First-principles data

When In2GaBi3 (space group P2/m, #10) is calculated with DFT (r2SCAN) (remark: doubtful), the alloy formation enthalpy from the P4/mmm parent compounds InBi and GaBi is 6.896 meV/atom.

We ran optB88-vdW on a Mo(Nb) center (next to 4 Ge, 4 Nb, 4 Ni and 1 Si) in Nb2Ni2GeSi (space group P4mm, #99) (site fraction 1/8) and found that its energy of substitution is 0.76 eV.

We ran DFT-PBEsol on a thin (110)-oriented layer of HfTiMoNi (thickness ~9 Å, Co replacing the outermost Ni atoms) and found that its computed VBM–CBM gap is 0.00 eV.

We ran DFT-PBEsol on Ag2CuPS4 (space group I-4) and found that its ΔHf is -0.23 eV atom⁻¹.